Calculated properties

PBEsol ΔSCF on r2SCAN+rVV10 geometries gives a surface Hf atom (bonded to 6 O, and to Cl of the adsorbate; 1.9 Å below the adsorbate-free surface's top heavy atom; one of 2 alike) beside the adsorbed product of the step O-MoCl4* + H2O → O-MoCl3(OH)* + HCl (earlier: MoCl5 binds at O-H and loses Cl as HCl) on hydroxylated monoclinic HfO2(-111), with 2.3 terminal OH and 2.3 bridging OH per nm² (coverage 0.76 per nm²) (remark: its lab check passed, but had no case like this; the product may have lower forms; less sure for a transition metal in a compound) a Hf 4f7/2 core-level shift with respect to the substrate line of 0.08 eV.